Computed values

## AuCuTeSe3 (No. 11)
r2SCAN results
elastic constant (C11): 29.9 GPa
elastic constant (C12): 26.3 GPa
elastic constant (C13): 22.7 GPa
elastic constant (C22): 80.7 GPa
elastic constant (C23): 16.9 GPa
elastic constant (C33): 122 GPa

## BaRuIn3 (Pm-3m)
r2SCAN results
elastic constant (C11): 169 GPa
elastic constant (C12): 14.6 GPa
elastic constant (C44): 17.1 GPa

## MgAu4 (I4/m)
r2SCAN results
elastic constant (C11): 170 GPa
elastic constant (C12): 109 GPa
elastic constant (C13): 117 GPa
elastic constant (C33): 163 GPa
elastic constant (C44): 41.5 GPa
elastic constant (C66): 29.5 GPa

## SnCa2P (No. 63)
r2SCAN+rVV10 results
elastic constant (C11): 64.6 GPa
elastic constant (C12): 27.2 GPa
elastic constant (C13): 19.5 GPa
elastic constant (C22): 63.6 GPa
elastic constant (C23): 20.9 GPa
elastic constant (C33): 100 GPa

## IrRhLa (No. 74)
r2SCAN results
elastic constant (C11): 257 GPa
elastic constant (C12): 114 GPa
elastic constant (C13): 145 GPa
elastic constant (C22): 239 GPa
elastic constant (C23): 133 GPa
elastic constant (C33): 217 GPa

## ordered Cd0.5Zn0.5Te0.5Se0.5 (No. 24)
r2SCAN+rVV10 results
elastic constant (C11): 70.2 GPa
elastic constant (C12): 45.6 GPa
elastic constant (C13): 45.1 GPa
elastic constant (C22): 71.0 GPa
elastic constant (C23): 45.0 GPa
elastic constant (C33): 65.5 GPa

## Co2UGe2 (No. 139)
r2SCAN results
elastic constant (C11): 215 GPa
elastic constant (C12): 103 GPa
elastic constant (C13): 83.9 GPa
elastic constant (C33): 235 GPa
elastic constant (C44): 71.9 GPa
elastic constant (C66): 79.8 GPa

## Bi2TeI (No. 166)
r2SCAN+rVV10 results
elastic constant (C11): 53.8 GPa
elastic constant (C12): 16.3 GPa
elastic constant (C13): 14.4 GPa
elastic constant (C33): 22.0 GPa
elastic constant (C44): 10.6 GPa
elastic constant (C14): -6.6 GPa

## Fe2AsP (Pmc21)
r2SCAN results
elastic constant (C11): 201 GPa
elastic constant (C12): 62.1 GPa
elastic constant (C13): 47.2 GPa
elastic constant (C22): 255 GPa
elastic constant (C23): 70.2 GPa
elastic constant (C33): 272 GPa

## Pt5Pd2Co2 (No. 2)
r2SCAN results
elastic constant (C24): -0.9 GPa
elastic constant (C25): 28.2 GPa
elastic constant (C26): 1.6 GPa
elastic constant (C34): 0.1 GPa
elastic constant (C35): -12.4 GPa
elastic constant (C36): -1.5 GPa

## Ga2Pd2ScCa (No. 164)
r2SCAN results
elastic constant (C11): 152 GPa
elastic constant (C12): 88.9 GPa
elastic constant (C13): 46.8 GPa
elastic constant (C33): 81.6 GPa
elastic constant (C44): 23.6 GPa
elastic constant (C14): 0.3 GPa

## C18H14N4 (P-1)
r2SCAN+rVV10 results
elastic constant (C45): 3.5 GPa
elastic constant (C46): 2.0 GPa
elastic constant (C56): 7.6 GPa